Calculated properties

When the gas-phase reaction Rh(EtCp)(chd) → Rh(chd) + EtCp (chd: 1,3-cyclohexadiene) is calculated with a collision-limit estimate on PBE0-D3(BJ) (remark: not checked against measurements; a structure keeps a stray imaginary mode), the log10 of an upper bound on the high-pressure rate constant in s⁻¹ (200 °C) is -26.5, the log10 of an upper bound on the high-pressure rate constant in s⁻¹ (300 °C) is -18.1 and the log10 of an upper bound on the high-pressure rate constant in s⁻¹ (400 °C) is -12.2.

We ran r²SCAN+rVV10 on a surface Ru atom (bonded to 9 Ru, and to Hf of the adsorbate; level with the adsorbate-free surface's top heavy atom) beside intact adsorbed HfCp2Cl2 on adsorbate-free Ru(0001) (coverage 0.99 per nm²) (remark: at best metastable, as a reacted form is lower) and found that its shortest bond length Ru-Ru is 2.57 Å, its longest bond length Ru-Ru is 2.73 Å and its bond length Ru-Hf (to the adsorbate) is 2.84 Å.

When C on O's site in β-Ga2O3 (space group C2/m) (on the O site with 3 Ga neighbours at a mean 1.87 Å, net spin 1 μB at charge +5 and 0 μB at charge +4) is calculated with HISS (remark: it has rearranged away from the named sites; the same atoms are lower as another defect; an unsure charge correction; one vibration describes it poorly; the host also self-traps holes; such barriers missed their lab check, and real ones can be far lower), the classical capture barrier from the configuration-coordinate curves (hole capture at charge +4) is 0.03 eV and the Marcus capture barrier (hole capture at charge +4) is 0.08 eV.

When C on Si's site in alpha-quartz SiO2 (space group P3221) (charge +1, spin 1/2, about C1 symmetry, nucleus: Si with 4 O at 1.60 to 1.66 Å, 1.66 Å from the atom with the most spin) is calculated with HSE06 hybrid DFT, the net spin on the atom (in its Voronoi cell) is -0.003 electrons, the net s spin on the atom (in its PAW sphere) is -0.004 electrons, the net p spin on the atom (in its PAW sphere) is -0.009 electrons and the net d spin on the atom (in its PAW sphere) is 0.003 electrons.

We ran collision-limit rate theory on ωB97M-V//ωB97X-D3(BJ) on the reaction of RhCl(CO)$_2$ with CH$_3$OH to form Rh(CH$_3$O)(CO)$_2$ and HCl in the gas phase (remark: this method missed its lab check on rates; no saddle was found, and the real rate may be far lower) and found that its log10 of an upper bound on the reaction probability per collision (100 °C, high-pressure limit) is -12.0, its log10 of an upper bound on the reaction probability per collision (200 °C, high-pressure limit) is -9.6, its log10 of an upper bound on the reaction probability per collision (300 °C, high-pressure limit) is -8.0 and its log10 of an upper bound on the reaction probability per collision (400 °C, high-pressure limit) is -6.9.

When Ti(CH3CH(CH3)O)(CH3C(CH3)O) adsorbed on Si-terminated C49-TiSi2(021) (axes a < c < b) is calculated with rev-vdW-DF2 (remark: the surface itself rearranges), the net Bader charge on the adsorbate is -0.21 e, the work function change on adsorption (one adsorbate per 1.36 nm²) is -0.96 eV and the highest harmonic wavenumber of the adsorbate is 3022 cm-1.

When an O atom (bonded to 2 Ga and 2 Zn; 3.07 Å from the defect) at an O vacancy holding two H (charge 0; as two H on metals; the missing O was bonded to 3 Zn; nearest metals Zn at 1.6 Å, Zn at 2.1 Å, Zn at 2.3 Å, Zn at 3.1 Å and In at 3.7 Å) in InGaZnO$_4$ (amorphous, quench rate = 270 K/ps) is calculated with r2SCAN meta-GGA (remark: such values missed their lab check; a learned potential made the glass), the quadrupole coupling C_Q of ¹⁷O is 3.59 MHz and the field-gradient asymmetry η is 0.64.

When the reaction O-H* + HfCp2Me2 → O-Hf(C5H5)Me2* + CpH (HfCp2Me2 = bis(cyclopentadienyl)dimethylhafnium) on a-HfO$_2$ with a surface OH coverage of 6.7 per nm² (1.19 nm² cell, gas at 10 Pa) is calculated with transition-state theory on r²SCAN+rVV10 (remark: this method missed its lab check on sticking probabilities; one patch of a glass that a learned potential made; with estimated vibrations), the log10 of the prefactor of the reaction from the adsorbed state in s⁻¹ (250 °C) is 11.3 and the log10 of the rate constant of the reaction from the adsorbed state in s⁻¹ (250 °C) is 0.0.

When a calcium-for-magnesium substitution (Ca$_{Mg}$) in B1 MgO (neutral, 1e20 defects/cm³, 300 K, relaxation-time approximation) is calculated with r²SCAN + T-matrix and Boltzmann transport (remark: this method missed its lab check), the phonon frequency (below which 50% of the heat is carried) is 6.1 THz and the phonon mean free path (below which 50% of the heat is carried) is 38 nm.

We ran r²SCAN+rVV10//rev-vdW-DF2 on the reaction NH* + O* → OH* + N* on Al-terminated γ-TiAl(110) (remark: the same calculation in rev-vdW-DF2 missed its lab check; the slab's lower magnetic state isn't used) and found that its activation barrier from the separately adsorbed reactants is 1.30 eV.

We ran ωB97M-V//ωB97X-D3(BJ) on the reaction of SiH$_2$Cl$_2$ with HI to form SiH$_2$ClI and HCl in the gas phase and found that its reaction enthalpy at 298 K is 18.9 kJ/mol, its Gibbs energy of reaction at 100 °C and 1 bar is 16.7 kJ/mol, its Gibbs energy of reaction at 200 °C and 1 bar is 16.2 kJ/mol, its Gibbs energy of reaction at 300 °C and 1 bar is 15.6 kJ/mol and its Gibbs energy of reaction at 400 °C and 1 bar is 15.0 kJ/mol.

When interstitial O$_2$ in an amorphous In–Ga–Zn oxide with atomic ratio In:Ga:Zn = 2:1:1 (at a site beside a void where it rests at charge 0 as a triplet O2 molecule, with O bonded to In at 2.43 Å, and O bonded to no metal) is calculated with HSE06 (relaxed in HSE06) (remark: a learned potential made the glass; not checked against measurements, and a related check on crystals missed; one site in one model), the transition level below conduction band (0/-2) is 0.59 eV, the transition level below conduction band (0/-1) is 0.87 eV and the transition level below conduction band (-1/-2) is 0.32 eV.

We ran PBEsol on r²SCAN geometries on vacancy-mediated migration of nickel in WSi$_2$ (space group I4/mmm) (on W's site, paired with a vacancy of W, rich limits set by the pure elements or spontaneous vacancies, ignoring other compounds) (remark: the same calculation in r2SCAN missed its lab check; may not be converged with the cell's size; an upper bound; diffusion in real samples may be far faster) and found that its activation energy of diffusion with equilibrium vacancies (W-rich) is 9.54 eV and its activation energy of diffusion with equilibrium vacancies (Si-rich) is 8.20 eV.

When a surface Si atom (bonded to 3 Si, and to As of the adsorbate; 0.5 Å below the adsorbate-free surface's top heavy atom) beside intact adsorbed AsH3 on bare Si(100) in the p(2×2) buckled-dimer reconstruction (coverage 0.85 per nm²) is calculated with r²SCAN+rVV10 (remark: at best metastable, as a reacted form is lower), the shortest bond length Si-Si is 2.36 Å, the longest bond length Si-Si is 2.42 Å and the bond length Si-As (to the adsorbate) is 2.42 Å.

When the reaction of TaF$_5$ with H$_2$O$_2$ to form Ta(OOH)F$_4$ and HF in the gas phase is calculated with ωB97X-D3(BJ), the activation entropy at 298 K and 1 bar (from separated reactants, singlet path) is -155.7 J/(mol K) and the zero-point contribution to the activation enthalpy (from separated reactants, singlet path) is -2.4 kJ/mol.

When OH⁻-induced splitting of Y(OH)F(H$_2$O)-OY(OH)$_2$(H$_2$O) (Y$_2$O$_3$ model cluster) at its Y–O bond under aqueous conditions (3 further explicit waters, etchant at 1 mol/L, hydrolysis) is calculated with ωB97M-V/C-PCM//B3LYP-D4 (remark: this method missed its lab check; the metal has fewer neighbors than in many solids, so may react far more easily than its film; the metal may hold too few waters; ωB97M-V's barriers on metals are below measured ones; forms with a further bridge, which can be much lower, were left out), the Gibbs energy barrier at 25 °C (largest rise from the reactants or any minimum reached first) is 60.1 kJ/mol and the log10 of the Eyring rate per bond in s⁻¹ (25 °C, 1 mol/L of etchant) is 2.3.